First-principles data

* WC-type NbN, carbon atom occupying a nitrogen lattice site, substitution level 1/18: MACE-MPA-0 (machine-learned potential) ΔE_sub 2.15 eV